Relaxed structures from a DFT study of interstitial Li at the threading edge (a-type) dislocation in SiC (P63mc)

They can include metastable forms and reference structures, such as a clean host or a free molecule. Learned potentials proposed many of the starting structures, and made any amorphous part.

The defect in the dipole's cell (C240LiSi240, charge +1), relaxed in r2SCAN:
481
Lattice="13.9724 -16.1839 0.0157 16.7774 16.1839 -0.0009 0 0 10.0766" pbc="T T T"
Si 3.01 -3.27 0.005
Si 8.904 -3.334 0.009
Si 11.851 -3.201 0.01
Si 14.897 -3.147 0.01
Si 18.042 -3.05 0.011
Si 9.942 -0.526 0.01
Si 12.952 -0.447 0.013
Si 16.008 -0.384 0.029
Si 4.047 2.11 0.009
Si 7.642 2.097 0.025
Si 10.839 2.242 0.009
Si 13.92 2.315 0.01
Si 16.917 2.396 0.011
Si 9.004 4.912 0.003
Si 12.123 4.998 0.004
Si 15.176 5.054 0.005
Si 4.809 -0.772 0.076
Si 7.114 -0.805 0.112
Si 19.176 -0.253 0.107
C 5.96 -3.473 1.849
C 22.614 2.502 1.833
C 19.691 2.619 1.842
C 14.845 -13.965 1.896
C 10.429 -11.254 1.883
C 13.497 -11.275 1.894
C 16.628 -11.309 1.906
C 9.001 -8.594 1.879
C 12.039 -8.607 1.89
C 15.119 -8.587 1.899
C 18.235 -8.563 1.906
C 21.332 -8.543 1.908
C 7.485 -6.012 1.875
C 10.507 -5.966 1.886
C 13.533 -5.905 1.896
C 16.622 -5.841 1.901
C 22.909 -5.78 1.898
C 19.767 -5.726 1.909
C 8.911 -3.37 1.884
C 3.026 -3.264 1.887
C 11.855 -3.226 1.899
C 14.888 -3.164 1.904
C 24.627 -3.086 1.9
C 18.026 -3.046 1.91
C 21.42 -2.983 1.869
C 7.304 -0.764 1.936
C 4.681 -0.679 1.926
C 1.84 -0.492 1.873
C 10.033 -0.548 1.889
C 12.966 -0.456 1.898
C 15.972 -0.39 1.915
C 26.55 -0.413 1.888
C 29.598 -0.444 1.893
C 23.481 -0.319 1.867
C 18.98 -0.125 1.945
C 4.103 2.1 1.896
C 7.497 2.056 1.905
C 10.767 2.211 1.899
C 13.87 2.3 1.894
C 25.492 2.3 1.871
C 28.516 2.25 1.886
C 16.841 2.409 1.884
C 5.817 4.816 1.893
C 8.973 4.884 1.903
C 12.098 4.972 1.896
C 15.149 5.042 1.89
C 24.203 5.032 1.867
C 18.137 5.127 1.877
C 21.178 5.137 1.879
C 22.725 7.647 1.875
C 10.471 7.664 1.892
C 13.561 7.698 1.889
C 16.605 7.725 1.884
C 19.649 7.694 1.879
C 21.202 10.215 1.873
C 18.178 10.332 1.883
C 12.059 10.381 1.886
C 15.138 10.379 1.885
C 16.821 13.032 1.885
C 13.77 13.061 1.884
Si 13.214 -14.859 2.523
Si 11.923 -12.162 2.52
Si 15.019 -12.183 2.521
Si 10.501 -9.493 2.521
Si 13.567 -9.495 2.524
Si 16.671 -9.492 2.525
Si 19.788 -9.511 2.526
Si 9.002 -6.86 2.521
Si 5.949 -6.819 2.52
Si 12.031 -6.84 2.524
Si 15.096 -6.786 2.526
Si 18.216 -6.713 2.526
Si 21.329 -6.688 2.53
Si 7.456 -4.297 2.515
Si 4.452 -4.249 2.514
Si 10.423 -4.217 2.523
Si 13.411 -4.122 2.527
Si 16.512 -4.034 2.529
Si 22.998 -3.98 2.539
Si 26.153 -4.015 2.53
Si 19.73 -3.854 2.536
Si 5.981 -1.771 2.511
Si 8.73 -1.628 2.522
Si 3.195 -1.502 2.533
Si 11.565 -1.442 2.523
Si 14.549 -1.377 2.52
Si 24.959 -1.31 2.527
Si 28.019 -1.348 2.526
Si 17.662 -1.246 2.51
Si 5.702 0.982 2.473
Si 9.272 1.17 2.508
Si 2.37 1.256 2.504
Si 12.426 1.319 2.519
Si 15.457 1.396 2.518
Si 23.938 1.446 2.52
Si 26.932 1.358 2.518
Si 18.38 1.54 2.496
Si 4.207 3.916 2.501
Si 7.415 3.894 2.502
Si 10.586 4.016 2.515
Si 13.673 4.093 2.52
Si 25.653 4.071 2.514
Si 16.687 4.173 2.52
Si 22.671 4.249 2.521
Si 19.656 4.324 2.527
Si 8.928 6.719 2.517
Si 12.035 6.774 2.52
Si 15.097 6.816 2.521
Si 24.237 6.768 2.518
Si 18.121 6.858 2.522
Si 21.182 6.854 2.522
Si 19.667 9.419 2.521
Si 10.49 9.478 2.516
Si 13.591 9.483 2.518
Si 16.64 9.478 2.52
Si 15.263 12.148 2.517
Si 18.272 12.081 2.52
Si 17.07 14.806 2.514
Si 22.082 -1.371 2.591
Si 21.124 1.935 2.622
Li 20.335 -0.182 3.79
C 5.958 -1.862 4.327
C 22.006 -1.299 4.34
C 21.117 1.686 4.348
C 13.261 -14.865 4.422
C 11.942 -12.17 4.415
C 15.036 -12.186 4.421
C 10.507 -9.504 4.411
C 13.575 -9.501 4.419
C 16.677 -9.494 4.427
C 19.791 -9.523 4.434
C 9.004 -6.874 4.404
C 12.03 -6.852 4.415
C 5.944 -6.832 4.4
C 15.092 -6.794 4.426
C 18.218 -6.716 4.433
C 21.33 -6.695 4.436
C 4.445 -4.279 4.386
C 7.456 -4.329 4.391
C 10.419 -4.243 4.406
C 13.391 -4.136 4.422
C 16.493 -4.047 4.435
C 22.993 -3.986 4.449
C 26.171 -4.022 4.43
C 19.738 -3.832 4.439
C 8.753 -1.705 4.402
C 3.237 -1.526 4.407
C 11.519 -1.471 4.417
C 14.482 -1.408 4.419
C 28.071 -1.36 4.419
C 17.587 -1.331 4.403
C 25 -1.311 4.414
C 5.653 1.06 4.417
C 9.25 1.173 4.426
C 2.408 1.26 4.415
C 12.372 1.309 4.426
C 26.976 1.346 4.411
C 15.39 1.394 4.426
C 23.973 1.42 4.397
C 18.287 1.567 4.424
C 4.211 3.924 4.411
C 7.407 3.866 4.416
C 10.572 4.005 4.419
C 13.653 4.08 4.421
C 25.663 4.058 4.407
C 16.666 4.169 4.418
C 22.671 4.215 4.397
C 19.646 4.278 4.405
C 8.922 6.705 4.42
C 12.031 6.763 4.419
C 15.093 6.806 4.415
C 18.118 6.844 4.405
C 21.175 6.836 4.398
C 24.238 6.758 4.402
C 19.664 9.405 4.398
C 10.493 9.468 4.42
C 13.598 9.475 4.414
C 16.647 9.468 4.407
C 15.288 12.137 4.408
C 18.29 12.069 4.4
C 17.121 14.789 4.409
Si 14.877 -13.971 5.045
Si 10.442 -11.263 5.039
Si 13.511 -11.283 5.041
Si 16.634 -11.316 5.039
Si 9.002 -8.604 5.04
Si 12.042 -8.617 5.042
Si 15.118 -8.597 5.043
Si 18.235 -8.577 5.045
Si 21.331 -8.558 5.048
Si 7.48 -6.032 5.041
Si 10.499 -5.983 5.043
Si 13.52 -5.92 5.045
Si 16.61 -5.859 5.048
Si 19.766 -5.746 5.043
Si 5.955 -3.521 5.045
Si 8.897 -3.426 5.049
Si 3.05 -3.28 5.034
Si 11.82 -3.246 5.045
Si 14.851 -3.186 5.05
Si 24.659 -3.089 5.043
Si 21.448 -2.956 5.049
Si 4.792 -0.699 5.002
Si 29.664 -0.453 5.05
Si 26.614 -0.424 5.039
Si 23.521 -0.344 5.008
Si 7.484 2.013 5.041
Si 4.104 2.112 5.023
Si 10.734 2.208 5.043
Si 28.553 2.24 5.041
Si 25.523 2.288 5.036
Si 19.719 2.548 5.047
Si 22.599 2.46 5.019
Si 5.815 4.802 5.031
Si 8.961 4.862 5.03
Si 12.082 4.964 5.04
Si 15.131 5.04 5.046
Si 24.203 5.024 5.037
Si 18.14 5.116 5.049
Si 21.175 5.115 5.031
Si 22.72 7.636 5.038
Si 10.471 7.652 5.035
Si 13.561 7.692 5.039
Si 16.609 7.719 5.041
Si 19.649 7.686 5.039
Si 21.199 10.201 5.039
Si 18.189 10.325 5.036
Si 12.073 10.374 5.035
Si 15.154 10.372 5.037
Si 16.856 13.023 5.035
Si 13.808 13.056 5.031
Si 22.919 -5.792 5.053
Si 18.003 -3.089 5.058
Si 7.269 -1.027 5.1
Si 9.951 -0.564 5.067
Si 1.917 -0.502 5.055
Si 12.872 -0.466 5.057
Si 15.791 -0.353 5.074
Si 13.813 2.298 5.053
Si 16.769 2.433 5.07
Si 18.407 -0.035 5.264
C 14.865 -13.967 6.939
C 13.503 -11.271 6.931
C 16.626 -11.307 6.935
C 10.438 -11.249 6.924
C 9.005 -8.58 6.92
C 12.04 -8.598 6.928
C 15.116 -8.587 6.936
C 18.234 -8.576 6.944
C 21.332 -8.552 6.946
C 7.486 -6 6.915
C 10.496 -5.948 6.924
C 13.523 -5.898 6.934
C 16.616 -5.848 6.944
C 19.754 -5.743 6.943
C 5.954 -3.499 6.906
C 8.871 -3.353 6.915
C 3.042 -3.279 6.903
C 11.816 -3.22 6.929
C 14.862 -3.162 6.938
C 24.604 -3.068 6.939
C 5.133 -0.784 6.875
C 6.77 -0.809 6.89
C 9.8 -0.55 6.943
C 2.038 -0.508 6.937
C 12.858 -0.463 6.94
C 29.682 -0.451 6.937
C 15.89 -0.396 6.948
C 26.605 -0.421 6.929
C 23.549 -0.34 6.893
C 4.105 2.115 6.926
C 7.578 2.089 6.938
C 10.785 2.23 6.939
C 28.541 2.247 6.93
C 13.861 2.302 6.943
C 25.515 2.3 6.919
C 22.62 2.54 6.883
C 19.731 2.579 6.906
C 5.827 4.796 6.933
C 8.989 4.899 6.926
C 12.102 4.986 6.932
C 15.155 5.04 6.932
C 18.152 5.125 6.923
C 24.205 5.054 6.914
C 21.178 5.173 6.898
C 10.469 7.678 6.931
C 13.564 7.706 6.929
C 16.611 7.73 6.923
C 19.646 7.712 6.913
C 22.723 7.669 6.913
C 21.198 10.224 6.912
C 18.183 10.339 6.916
C 12.056 10.395 6.928
C 15.147 10.386 6.923
C 16.85 13.034 6.918
C 13.783 13.066 6.92
C 22.885 -5.746 6.951
C 18.006 -3.071 6.951
C 21.318 -2.873 6.951
C 18.898 -0.301 6.964
C 16.846 2.379 6.951
Si 4.58 -2.492 7.546
Si 25.161 0.536 7.549
Si 22.323 0.838 7.524
Si 24.126 3.322 7.545
Si 21.192 3.482 7.544
Si 16.52 -13.11 7.568
Si 13.356 -13.049 7.563
Si 11.99 -10.37 7.561
Si 15.081 -10.39 7.563
Si 18.226 -10.433 7.567
Si 8.965 -10.315 7.559
Si 7.49 -7.713 7.56
Si 10.522 -7.704 7.562
Si 13.567 -7.691 7.564
Si 16.661 -7.673 7.566
Si 19.776 -7.616 7.566
Si 5.958 -5.182 7.563
Si 8.963 -5.098 7.567
Si 11.968 -5.006 7.564
Si 15.024 -4.967 7.567
Si 18.136 -4.894 7.568
Si 24.492 -4.869 7.563
Si 21.317 -4.786 7.561
Si 7.343 -2.547 7.57
Si 10.244 -2.332 7.566
Si 13.252 -2.256 7.567
Si 16.327 -2.202 7.573
Si 26.261 -2.192 7.56
Si 19.514 -2.081 7.575
Si 23.083 -2.084 7.555
Si 3.757 0.341 7.566
Si 8.082 0.337 7.588
Si 0.563 0.447 7.557
Si 11.218 0.454 7.575
Si 14.261 0.528 7.585
Si 28.213 0.48 7.564
Si 17.239 0.634 7.643
Si 20.104 0.903 7.566
Si 5.834 2.926 7.57
Si 9.114 3.092 7.561
Si 12.262 3.198 7.568
Si 27.072 3.172 7.558
Si 15.298 3.274 7.581
Si 18.244 3.401 7.568
Si 7.383 5.771 7.554
Si 10.514 5.86 7.558
Si 13.604 5.924 7.563
Si 16.634 5.984 7.564
Si 19.657 6 7.56
Si 22.715 5.958 7.557
Si 21.19 8.513 7.558
Si 8.904 8.588 7.555
Si 12.018 8.597 7.556
Si 15.095 8.618 7.558
Si 18.141 8.598 7.558
Si 19.729 11.162 7.556
Si 13.636 11.287 7.553
Si 16.705 11.266 7.555
Si 18.426 13.904 7.554
Si 15.384 13.961 7.551
C 8.954 -10.308 9.44
C 7.493 -7.697 9.44
C 10.524 -7.695 9.45
C 5.963 -5.151 9.434
C 8.982 -5.079 9.449
C 4.524 -2.477 9.428
C 7.402 -2.505 9.434
C 3.568 0.37 9.434
C 8.285 0.377 9.443
C 25.035 0.549 9.444
C 20.407 0.895 9.447
C 22.042 0.856 9.423
C 27.035 3.184 9.444
C 24.098 3.327 9.418
C 18.283 3.398 9.431
C 21.196 3.532 9.412
C 16.647 5.985 9.447
C 19.66 6.015 9.439
C 22.718 5.975 9.434
C 21.194 8.524 9.44
C 18.137 8.604 9.445
C 19.715 11.167 9.445
C 13.617 11.295 9.449
C 16.687 11.275 9.448
C 18.375 13.915 9.445
C 15.335 13.969 9.446
C 14.436 -15.724 9.457
C 16.49 -13.1 9.471
C 13.319 -13.038 9.458
C 11.976 -10.36 9.453
C 15.071 -10.381 9.464
C 18.227 -10.43 9.473
C 13.569 -7.678 9.46
C 16.666 -7.662 9.468
C 19.776 -7.601 9.473
C 22.877 -7.59 9.473
C 11.986 -4.987 9.458
C 15.044 -4.948 9.465
C 18.151 -4.872 9.471
C 24.478 -4.862 9.465
C 21.318 -4.785 9.464
C 10.299 -2.306 9.455
C 13.31 -2.236 9.463
C 16.386 -2.176 9.472
C 26.212 -2.187 9.461
C 19.584 -2.057 9.497
C 23.032 -2.088 9.46
C 11.339 0.476 9.455
C 14.381 0.536 9.469
C 28.129 0.489 9.455
C 17.435 0.62 9.494
C 5.84 2.886 9.467
C 9.152 3.108 9.468
C 12.31 3.211 9.464
C 15.351 3.281 9.459
C 7.386 5.775 9.461
C 10.527 5.87 9.461
C 13.621 5.931 9.456
C 12.017 8.604 9.454
C 15.092 8.623 9.45
Si 22.57 2.538 10.041
Si 14.815 -13.961 10.083
Si 13.483 -11.264 10.081
Si 16.61 -11.302 10.086
Si 10.42 -11.239 10.076
Si 8.999 -8.572 10.077
Si 12.035 -8.59 10.08
Si 15.112 -8.58 10.082
Si 18.233 -8.573 10.084
Si 21.332 -8.545 10.087
Si 7.486 -5.977 10.08
Si 10.504 -5.94 10.081
Si 13.532 -5.887 10.082
Si 16.625 -5.837 10.083
Si 19.757 -5.745 10.084
Si 22.889 -5.748 10.075
Si 5.955 -3.435 10.064
Si 24.584 -3.058 10.076
Si 21.336 -2.928 10.054
Si 1.907 -0.496 10.067
Si 26.509 -0.405 10.074
Si 29.6 -0.44 10.083
Si 23.358 -0.293 10.065
Si 25.465 2.314 10.066
Si 28.492 2.256 10.077
Si 19.808 2.58 10.057
Si 5.826 4.795 10.071
Si 18.176 5.131 10.076
Si 24.19 5.055 10.066
Si 21.184 5.197 10.081
Si 10.476 7.685 10.073
Si 13.568 7.716 10.076
Si 16.615 7.737 10.078
Si 19.651 7.728 10.079
Si 22.728 7.683 10.076
Si 21.202 10.246 10.077
Si 18.173 10.346 10.077
Si 12.049 10.403 10.07
Si 15.136 10.395 10.074
Si 16.814 13.046 10.075
Si 13.751 13.077 10.07

The defect in the dipole's cell (C240LiSi240, charge +1), relaxed in r2SCAN:
481
Lattice="13.9724 -16.1839 0.0157 16.7774 16.1839 -0.0009 0 0 10.0766" pbc="T T T"
Si 3.01 -3.27 0.006
Si 8.904 -3.334 0.008
Si 11.852 -3.201 0.007
Si 9.944 -0.525 0.007
Si 23.348 -0.299 0.018
Si 4.047 2.111 0.01
Si 7.643 2.098 0.022
Si 9.005 4.913 0.001
Si 21.183 5.198 0.014
Si 19.65 7.729 0.005
Si 18.173 10.346 0.002
Si 16.814 13.046 0.001
Si 4.809 -0.772 0.076
Si 7.114 -0.804 0.112
Si 19.158 -0.257 0.076
C 5.96 -3.472 1.85
C 14.843 -13.964 1.899
C 10.425 -11.255 1.891
C 13.494 -11.275 1.898
C 16.627 -11.309 1.907
C 8.996 -8.599 1.884
C 12.037 -8.608 1.893
C 15.117 -8.587 1.9
C 18.234 -8.562 1.906
C 21.332 -8.54 1.908
C 7.484 -6.013 1.877
C 10.505 -5.967 1.887
C 13.532 -5.906 1.894
C 16.621 -5.842 1.897
C 22.902 -5.763 1.901
C 19.764 -5.722 1.909
C 8.91 -3.37 1.884
C 3.025 -3.264 1.888
C 11.854 -3.227 1.895
C 14.888 -3.165 1.896
C 24.621 -3.083 1.905
C 18.024 -3.049 1.901
C 21.393 -2.942 1.89
C 7.303 -0.763 1.935
C 4.68 -0.678 1.927
C 1.838 -0.492 1.875
C 10.034 -0.547 1.885
C 12.967 -0.456 1.888
C 15.974 -0.388 1.89
C 26.536 -0.414 1.897
C 29.593 -0.444 1.897
C 23.44 -0.316 1.901
C 18.952 -0.119 1.898
C 4.102 2.101 1.897
C 7.498 2.057 1.903
C 10.768 2.212 1.893
C 28.512 2.25 1.892
C 13.87 2.3 1.882
C 25.485 2.3 1.884
C 16.838 2.406 1.864
C 22.577 2.47 1.871
C 19.71 2.6 1.863
C 5.817 4.818 1.893
C 8.973 4.886 1.901
C 12.097 4.973 1.891
C 15.149 5.041 1.883
C 24.19 5.021 1.88
C 18.144 5.12 1.878
C 21.177 5.134 1.886
C 22.723 7.646 1.88
C 10.469 7.669 1.891
C 13.56 7.699 1.887
C 16.607 7.723 1.883
C 19.649 7.693 1.882
C 21.201 10.215 1.876
C 18.178 10.332 1.884
C 12.057 10.384 1.887
C 15.138 10.379 1.885
C 16.82 13.032 1.887
C 13.768 13.062 1.887
Si 13.212 -14.859 2.527
Si 11.92 -12.162 2.526
Si 15.017 -12.182 2.524
Si 10.499 -9.494 2.525
Si 13.565 -9.495 2.526
Si 16.67 -9.491 2.526
Si 19.788 -9.509 2.525
Si 9 -6.862 2.524
Si 5.948 -6.82 2.523
Si 12.03 -6.84 2.524
Si 15.095 -6.786 2.524
Si 18.215 -6.711 2.525
Si 21.327 -6.682 2.529
Si 7.455 -4.297 2.516
Si 4.452 -4.249 2.516
Si 10.422 -4.217 2.521
Si 13.411 -4.121 2.522
Si 16.51 -4.035 2.522
Si 22.984 -3.951 2.541
Si 26.148 -4.013 2.533
Si 19.725 -3.847 2.537
Si 5.981 -1.771 2.511
Si 8.73 -1.627 2.52
Si 3.194 -1.502 2.534
Si 11.567 -1.442 2.518
Si 14.551 -1.377 2.508
Si 17.661 -1.254 2.495
Si 24.93 -1.311 2.535
Si 28.011 -1.348 2.531
Si 5.703 0.982 2.472
Si 9.274 1.171 2.504
Si 2.37 1.257 2.506
Si 12.427 1.319 2.511
Si 15.458 1.394 2.504
Si 23.932 1.445 2.535
Si 26.927 1.357 2.527
Si 18.375 1.543 2.484
Si 4.207 3.917 2.501
Si 7.415 3.895 2.501
Si 10.586 4.017 2.51
Si 13.673 4.092 2.513
Si 25.648 4.07 2.524
Si 16.687 4.171 2.509
Si 22.654 4.227 2.534
Si 19.664 4.31 2.532
Si 8.927 6.721 2.516
Si 12.033 6.776 2.517
Si 15.097 6.815 2.518
Si 24.231 6.761 2.525
Si 18.123 6.853 2.522
Si 21.181 6.851 2.527
Si 19.666 9.418 2.522
Si 10.485 9.486 2.517
Si 13.589 9.484 2.517
Si 16.64 9.476 2.521
Si 15.262 12.148 2.519
Si 18.271 12.081 2.522
Si 17.067 14.806 2.516
Si 21.919 -1.265 2.642
Si 21.092 1.792 2.659
C 5.958 -1.862 4.327
C 13.261 -14.865 4.426
C 11.942 -12.17 4.421
C 15.036 -12.186 4.424
C 10.506 -9.504 4.416
C 13.574 -9.501 4.421
C 16.677 -9.493 4.428
C 19.791 -9.522 4.434
C 9.003 -6.874 4.407
C 12.029 -6.853 4.416
C 5.944 -6.832 4.403
C 15.092 -6.793 4.424
C 18.218 -6.715 4.432
C 21.329 -6.693 4.436
C 4.445 -4.279 4.388
C 7.456 -4.329 4.391
C 10.418 -4.243 4.405
C 13.391 -4.137 4.417
C 16.494 -4.046 4.428
C 22.999 -3.993 4.45
C 26.172 -4.024 4.433
C 19.739 -3.829 4.44
C 8.753 -1.704 4.4
C 3.238 -1.525 4.408
C 11.52 -1.47 4.412
C 14.482 -1.407 4.406
C 28.076 -1.36 4.424
C 17.551 -1.32 4.386
C 22.031 -1.317 4.392
C 25.02 -1.321 4.42
C 5.653 1.06 4.417
C 9.251 1.173 4.422
C 2.408 1.26 4.417
C 12.373 1.308 4.417
C 26.977 1.346 4.421
C 15.394 1.385 4.411
C 23.979 1.42 4.414
C 18.285 1.593 4.398
C 21.116 1.655 4.42
C 4.211 3.925 4.411
C 7.407 3.867 4.415
C 10.573 4.005 4.415
C 13.654 4.077 4.414
C 25.663 4.058 4.418
C 16.665 4.171 4.408
C 22.669 4.212 4.409
C 19.651 4.281 4.409
C 8.921 6.706 4.418
C 12.031 6.762 4.416
C 15.092 6.807 4.412
C 18.118 6.843 4.405
C 21.176 6.837 4.403
C 24.236 6.756 4.409
C 19.664 9.405 4.4
C 10.494 9.466 4.42
C 13.598 9.474 4.414
C 16.647 9.468 4.407
C 15.288 12.137 4.41
C 18.29 12.069 4.401
C 17.123 14.79 4.411
Si 14.878 -13.97 5.048
Si 10.442 -11.262 5.046
Si 13.511 -11.282 5.045
Si 16.634 -11.315 5.041
Si 9.001 -8.604 5.045
Si 12.041 -8.617 5.044
Si 15.118 -8.596 5.043
Si 18.235 -8.576 5.045
Si 21.33 -8.557 5.047
Si 7.48 -6.031 5.043
Si 10.498 -5.983 5.044
Si 13.52 -5.919 5.043
Si 16.61 -5.857 5.044
Si 19.765 -5.743 5.043
Si 5.955 -3.52 5.046
Si 8.897 -3.425 5.048
Si 3.05 -3.279 5.035
Si 11.821 -3.245 5.041
Si 14.85 -3.183 5.041
Si 17.999 -3.078 5.046
Si 24.661 -3.096 5.048
Si 4.793 -0.698 5.002
Si 12.879 -0.468 5.045
Si 15.821 -0.373 5.044
Si 23.568 -0.354 5.014
Si 26.625 -0.424 5.046
Si 7.486 2.014 5.038
Si 4.104 2.113 5.023
Si 10.736 2.207 5.037
Si 28.554 2.241 5.048
Si 13.818 2.292 5.041
Si 25.527 2.29 5.049
Si 16.768 2.431 5.05
Si 22.602 2.464 5.039
Si 5.815 4.803 5.031
Si 8.962 4.862 5.027
Si 12.083 4.962 5.034
Si 15.131 5.04 5.038
Si 24.202 5.023 5.046
Si 18.138 5.115 5.045
Si 21.176 5.117 5.038
Si 22.72 7.637 5.043
Si 10.471 7.65 5.034
Si 13.561 7.692 5.037
Si 16.608 7.718 5.039
Si 19.649 7.687 5.041
Si 21.199 10.202 5.041
Si 18.189 10.325 5.037
Si 12.073 10.372 5.036
Si 15.154 10.372 5.037
Si 16.856 13.023 5.036
Si 13.809 13.055 5.034
Si 22.92 -5.796 5.052
Si 21.464 -2.973 5.053
Si 7.27 -1.027 5.099
Si 9.954 -0.564 5.063
Si 1.918 -0.502 5.057
Si 29.666 -0.453 5.053
Si 18.515 -0.041 5.12
Si 19.715 2.556 5.051
Li 21.031 -0.085 5.536
C 14.865 -13.966 6.942
C 13.503 -11.271 6.934
C 16.626 -11.306 6.936
C 10.437 -11.248 6.932
C 9.005 -8.579 6.925
C 12.04 -8.597 6.931
C 15.116 -8.586 6.937
C 18.234 -8.575 6.943
C 21.332 -8.55 6.946
C 7.485 -5.999 6.917
C 10.496 -5.948 6.925
C 13.523 -5.897 6.933
C 16.616 -5.846 6.941
C 19.755 -5.741 6.944
C 5.954 -3.498 6.907
C 8.872 -3.352 6.914
C 3.042 -3.278 6.905
C 11.817 -3.22 6.925
C 14.864 -3.161 6.93
C 18.008 -3.066 6.94
C 24.605 -3.067 6.945
C 5.133 -0.783 6.876
C 6.772 -0.808 6.889
C 9.803 -0.55 6.94
C 2.038 -0.507 6.939
C 12.865 -0.465 6.93
C 15.905 -0.403 6.922
C 26.604 -0.42 6.936
C 29.682 -0.45 6.941
C 18.99 -0.306 6.854
C 23.548 -0.335 6.906
C 4.105 2.116 6.927
C 7.579 2.089 6.936
C 10.787 2.229 6.933
C 28.541 2.248 6.936
C 13.865 2.3 6.931
C 25.516 2.303 6.935
C 16.85 2.388 6.931
C 19.728 2.595 6.915
C 22.625 2.553 6.905
C 5.827 4.797 6.932
C 8.99 4.899 6.923
C 12.103 4.986 6.926
C 15.156 5.042 6.925
C 18.151 5.13 6.921
C 24.205 5.056 6.925
C 21.178 5.178 6.906
C 10.469 7.679 6.93
C 13.564 7.707 6.927
C 16.61 7.732 6.922
C 19.646 7.714 6.915
C 22.723 7.671 6.918
C 21.197 10.225 6.914
C 18.183 10.341 6.917
C 12.056 10.395 6.93
C 15.146 10.387 6.924
C 16.849 13.035 6.919
C 13.783 13.066 6.923
C 22.885 -5.746 6.953
C 21.326 -2.881 6.955
Si 4.581 -2.491 7.546
Si 16.52 -13.109 7.57
Si 13.357 -13.048 7.568
Si 11.99 -10.369 7.566
Si 15.081 -10.389 7.565
Si 18.226 -10.432 7.567
Si 8.965 -10.312 7.567
Si 7.49 -7.712 7.564
Si 10.522 -7.703 7.565
Si 13.567 -7.69 7.564
Si 16.661 -7.671 7.565
Si 19.776 -7.615 7.566
Si 5.958 -5.181 7.564
Si 8.963 -5.097 7.567
Si 11.968 -5.005 7.562
Si 15.024 -4.966 7.562
Si 18.136 -4.891 7.563
Si 24.492 -4.87 7.567
Si 21.318 -4.788 7.569
Si 7.343 -2.547 7.569
Si 10.245 -2.331 7.564
Si 13.254 -2.256 7.56
Si 16.33 -2.2 7.561
Si 26.262 -2.193 7.566
Si 19.526 -2.092 7.554
Si 23.088 -2.088 7.568
Si 3.758 0.342 7.567
Si 8.085 0.338 7.586
Si 0.563 0.447 7.56
Si 11.223 0.454 7.569
Si 14.273 0.525 7.57
Si 25.166 0.539 7.566
Si 28.214 0.481 7.57
Si 17.247 0.643 7.581
Si 20.089 0.938 7.598
Si 22.349 0.865 7.566
Si 5.834 2.927 7.569
Si 9.116 3.092 7.558
Si 12.265 3.197 7.561
Si 27.074 3.174 7.568
Si 15.298 3.275 7.568
Si 24.13 3.329 7.566
Si 18.24 3.41 7.57
Si 21.193 3.493 7.56
Si 7.384 5.772 7.553
Si 10.514 5.86 7.555
Si 13.604 5.924 7.558
Si 16.633 5.986 7.562
Si 19.656 6.004 7.563
Si 22.715 5.962 7.565
Si 21.189 8.515 7.561
Si 8.904 8.588 7.556
Si 12.018 8.597 7.556
Si 15.094 8.619 7.558
Si 18.141 8.6 7.559
Si 19.729 11.163 7.557
Si 13.636 11.287 7.554
Si 16.705 11.267 7.556
Si 18.426 13.904 7.556
Si 15.385 13.962 7.554
C 8.95 -10.31 9.449
C 7.491 -7.698 9.444
C 5.962 -5.151 9.435
C 8.981 -5.079 9.449
C 4.524 -2.476 9.429
C 7.402 -2.504 9.434
C 3.567 0.37 9.435
C 8.286 0.377 9.442
C 11.341 0.476 9.449
C 17.443 0.615 9.439
C 22.037 0.854 9.439
C 15.352 3.281 9.446
C 24.091 3.323 9.441
C 18.287 3.398 9.434
C 21.196 3.53 9.427
C 16.648 5.985 9.445
C 19.66 6.015 9.442
C 22.717 5.974 9.442
C 21.194 8.525 9.443
C 15.092 8.623 9.45
C 18.137 8.604 9.446
C 19.715 11.168 9.446
C 16.687 11.275 9.449
C 18.375 13.916 9.446
C 15.334 13.969 9.449
C 14.435 -15.724 9.46
C 16.49 -13.099 9.473
C 13.317 -13.038 9.463
C 11.974 -10.361 9.458
C 15.07 -10.381 9.466
C 18.226 -10.43 9.473
C 10.522 -7.696 9.453
C 13.568 -7.679 9.461
C 16.665 -7.661 9.466
C 19.775 -7.599 9.473
C 22.876 -7.586 9.474
C 11.985 -4.988 9.457
C 15.043 -4.949 9.46
C 18.15 -4.871 9.466
C 24.477 -4.86 9.468
C 21.316 -4.777 9.473
C 10.299 -2.306 9.452
C 13.31 -2.237 9.457
C 16.385 -2.178 9.461
C 26.21 -2.186 9.467
C 19.579 -2.052 9.477
C 23.03 -2.086 9.471
C 14.385 0.535 9.454
C 25.028 0.547 9.461
C 28.126 0.489 9.462
C 20.404 0.895 9.45
C 5.84 2.887 9.467
C 9.153 3.109 9.465
C 12.312 3.211 9.456
C 27.032 3.183 9.454
C 7.386 5.777 9.46
C 10.527 5.872 9.458
C 13.621 5.932 9.451
C 12.016 8.605 9.453
C 13.616 11.296 9.451
Si 14.814 -13.961 10.086
Si 13.482 -11.264 10.085
Si 16.609 -11.302 10.087
Si 10.418 -11.239 10.084
Si 8.997 -8.572 10.083
Si 12.034 -8.59 10.083
Si 15.111 -8.579 10.083
Si 18.232 -8.571 10.084
Si 21.332 -8.543 10.087
Si 7.485 -5.976 10.082
Si 10.503 -5.94 10.082
Si 13.532 -5.887 10.081
Si 16.623 -5.837 10.079
Si 19.755 -5.743 10.085
Si 22.887 -5.743 10.08
Si 5.955 -3.434 10.065
Si 14.896 -3.147 10.079
Si 24.582 -3.057 10.083
Si 18.039 -3.05 10.078
Si 21.329 -2.915 10.067
Si 1.907 -0.495 10.069
Si 12.955 -0.446 10.08
Si 16.013 -0.385 10.079
Si 26.505 -0.407 10.085
Si 29.598 -0.44 10.087
Si 10.841 2.242 10.079
Si 13.921 2.314 10.075
Si 25.463 2.314 10.081
Si 28.49 2.256 10.084
Si 16.916 2.392 10.068
Si 22.562 2.536 10.076
Si 19.809 2.582 10.078
Si 5.826 4.796 10.07
Si 12.123 4.998 10.076
Si 15.176 5.054 10.075
Si 18.176 5.132 10.079
Si 24.186 5.054 10.08
Si 10.475 7.687 10.073
Si 13.568 7.716 10.074
Si 16.615 7.736 10.078
Si 22.727 7.684 10.081
Si 21.202 10.246 10.08
Si 12.048 10.404 10.071
Si 15.136 10.395 10.075
Si 13.751 13.077 10.073
